According to PBEsol+D3(BJ), a freestanding sheet of ordered BiOCl0.5Br0.5 (P21/m, No. 11) (1L) has an ionization potential of 7.17 eV.
At the DFT (PBE) level, the (11-20) surface of TiS (P-6m2) (11.2 Å film) shows a density of states within about 0.2 eV of the Fermi level of 0.810 states/eV per atom.
At the PET-OMat-S (machine-learned potential) level, a neutral W vacancy in ordered W0.5Mo0.5N (P3m1, No. 156) (supercell size: 36 atoms, reference: pure elements) shows a formation energy of 2.05 eV.
According to DFT (PBEsol), the (010) surface of BaAg2SnSe4 (I222) (7.4 Å film) has an electron affinity of 4.03 eV.